compound & space group & system & theory & remark & result \\
\hline
SiH3(NMe2) adsorbed on bare α-MoO3(010) & - & coverage 0.77 per nm², reacted: its Si on 2 O, rearranged, and in the adsorbate 1 Si-H bond opened and 1 N-H bond formed & rev-vdW-DF2//r2SCAN+rVV10 & not checked against measurements; electrons probably enter the slab's conduction band, so it's sensitive to the cell and method; other products may be lower & reactive adsorption energy from the gas (negative if exothermic) -2.69 eV \\
the reaction Cu(acac)2* → Cu(acac)* + acac* on Al-terminated θ-CuAl2(001) precovered with 15.9 Al per nm² & - & 1.83 nm² cell, acac: acetylacetonate & rev-vdW-DF2 & this method missed its lab check on clean surfaces' barriers; the saddle is mainly another motion than the bond's breaking; the clean surface's value is doubtful & transition-state destabilisation relative to the clean surface, both energies referenced to the gas (positive = less stable) -0.10 eV \\
La7Rh3 & P63mc, hexagonal & r2SCAN-relaxed structure & PBEsol + Boltzmann transport with a constant mean free path & not checked against measurements & Δρ⊥/ρ0 (orbital, averaged over three axes, Bλ = 100 T·nm) 6.7 %; Δρ⊥/ρ0 (orbital, averaged over three axes, Bλ = 1000 T·nm) 140 %; longitudinal orbital magnetoresistance Δρ/ρ at Bℓ = 100 T nm, averaged over three axes 2.6 %; longitudinal orbital magnetoresistance Δρ/ρ at Bℓ = 1000 T nm, averaged over three axes 35 % \\
outward hopping of H at the Si termination of NiSi2(111) & - & the most weakly bound atom of an adsorbed layer of 9.8 H atoms/nm² (5 per cell), with the others left on the surface, from its most stable site 2.58 to 5.16 Å deep to that up to 2.58 Å deep, no tunneling & BEEF-vdW + harmonic transition-state theory on rescaled rev-vdW-DF2 geometries and vibrations & not checked against measurements; almost no barrier, so only a formal rate & log₁₀[k(200 °C)/s⁻¹] 12.7; log₁₀[k(300 °C)/s⁻¹] 12.7; log₁₀[k(400 °C)/s⁻¹] 12.7 \\
(10-10)-oriented β-Si3N4 with 4.5 NH2 and 4.5 NH surface species per nm² & - & band of the rock of NH2 bonded to Si (6 modes per cell), cell area 1.3 nm² & rev-vdW-DF2 & such values missed their lab check in r2SCAN+rVV10 & harmonic freq. (intensity-weighted avg.) 930 cm-1 \\
NF3 adsorbate on a substrate-free MoS2 monolayer & - & adsorbed without dissociation, 0.72/nm² & HSE06-D3//r2SCAN+rVV10 & not checked against measurements & adsorption energy, defined as E(adsorbate/surface) − E(surface) − E(free adsorbate) -0.16 eV \\
diamond cubic Si & Fd-3m & interstitial Nb, charge +1, spin 1, about C3v symmetry, nucleus: Nb with 10 Si at 2.44 to 2.81 Å, part of the defect and with the most spin & DFT-HSE06 & transition-metal guests' couplings missed their lab check; sensitive to the k-mesh; much of the isotropic part may be the PAW potential's error; the PAW potential put a test molecule's isotropic part far off; the orbital term is left out, and may be large & smallest-magnitude ⁹³Nb A-tensor eigenvalue -53.5 MHz; ⁹³Nb principal hyperfine coupling constant of intermediate magnitude -53.5 MHz; ⁹³Nb HFC principal value (largest in magnitude) -109 MHz; core-polarization contribution to the ⁹³Nb isotropic hyperfine coupling constant -18.6 MHz \\
HCl adsorbed on an aluminum-terminated RuAl(100) slab precovered with 20.5 oxygen atoms per nm² & - & surface cell area 1.07 nm² & rev-vdW-DF2 & the surface itself rearranges; the layer has a lower arrangement that the search missed; may include a further rebuilding of the surface & q_ads (Bader) -0.02 e; work function shift upon adsorption 0.16 eV; highest unscaled harmonic adsorbate frequency ω_max 2393 cm-1 \\
[RuCl2(CO)3]2–purge–SiH3Cl–purge sequence for thermal atomic layer deposition of RuSi on RuSi(110) (CsCl prototype, Ru/Si surface termination) & - & doses: 10 Pa for 2 s then 100 Pa for 10 s, with 5 s purges & a mean-field microkinetic model on r2SCAN+rVV10//rev-vdW-DF2 (worse than guessing on published processes) & this model missed its lab check; growth from the precursor alone may be false; the model has no sink for the precursor's carbon, so any that stays limits growth; some by-products' volatility is assumed; unlimited, CVD-like growth from an endless supply of gas, off the film's composition; the amount may depend on the film's assumed reach; the outcome rests on a by-product's vapour pressure, which is very unsure & net per-cycle Ru growth at 400 °C 52 atoms/nm²; net per-cycle Si growth at 400 °C 78 atoms/nm² \\
SiOH(a) → OH(a) + Si(a) on the Mo(111) facet & - & - & rev-vdW-DF2 & this method missed its lab check & transition-state energy relative to the adsorbed reactant 0.25 eV \\
baddeleyite-type hafnium(IV) oxide & - & point defect Mo_Hf, charge state +2 & DFT-r2SCAN & - & 2-atom average of the Hf net atomic charge (Bader) at 3.4 Å from the defect center 2.66 e; 3-atom average of the Hf net atomic charge (Bader) at 3.5 Å from the defect center 2.65 e; net Bader charge of one hafnium atom located 3.6 Å from the centre of the defect 2.66 e; net Bader charge of one oxygen atom located 3.6 Å from the centre of the defect -1.28 e; net Bader charge of one hafnium atom located 4.0 Å from the centre of the defect 2.67 e; net Bader charge of one oxygen atom located 4.4 Å from the centre of the defect -1.35 e \\
F on O's site in amorphous In-Ga-Zn oxide (In:Ga:Zn = 3:1:1) & - & - & DD-PBE0 & a learned potential made the glass; not checked against measurements; some sites trap no further electrons; some of its traps are shallow in r2SCAN, and may ionise in a larger cell & SD of the (+1/-1) CTL over sites 0.29 eV \\
interstitial H in amorphous InGaZnO4 of low density (4.75 g/cm³) & - & 168-atom sample no. 5 & HSE06 + transition-state theory with r2SCAN prefactors & a learned potential made the glass; the activation energy is too high, to judge by measurements & common logarithm of the defect's diffusion coefficient in cm² s⁻¹, charge state +1, 100 °C -21.6; common logarithm of the defect's diffusion coefficient in cm² s⁻¹, charge state +1, 200 °C -17.3; common logarithm of the defect's diffusion coefficient in cm² s⁻¹, charge state +1, 300 °C -14.5; common logarithm of the defect's diffusion coefficient in cm² s⁻¹, charge state +1, 400 °C -12.5 \\
second transition state in the aqueous cleavage of the Si-N bond of Si(NH2)2-NH in the ring Si(NH2)2NH(SiH2NH)3 (a cluster model of silicon nitride) by HF & - & 3 further explicit waters, etchant at 1 mol/L, associative path; at this point: 2 H transfers & ωB97M-V/SMD//B3LYP-D4 & - & Wiberg bond order (WBO) of the silicon–nitrogen bond to the leaving group 0.54; IAO partial charge of the central Si 1.76 e; partial charge on the leaving nitrogen from intrinsic atomic orbital analysis -0.99 e \\
O vacancy with 2 N in place of 2 O beside it near the interface of amorphous HfO2 on amorphous InGa3Zn2O8 & - & 0.2 Å into the a-HfO2 from interface 1 & DFT-HSE06 & one site in one model; a metastable level; this method missed its lab check & (+1/0) charge transition level above the VBM of amorphous InGa3Zn2O8 1.84 eV \\
single Al adatom at an A-type step on Al(111) & - & - & transition-state theory on PBEsol with r2SCAN+rVV10's prefactor & the same calculation in r2SCAN+rVV10 missed its lab check on barriers & step-edge diffusion hop rate per path along the lower side of the step at 25 °C 6.8e+06 s⁻¹; step-edge diffusion hop rate per path along the lower side of the step at 100 °C 1.1e+08 s⁻¹; step-edge diffusion hop rate per path along the lower side of the step at 250 °C 2.4e+09 s⁻¹; step-edge diffusion hop rate per path along the lower side of the step at 400 °C 1.4e+10 s⁻¹ \\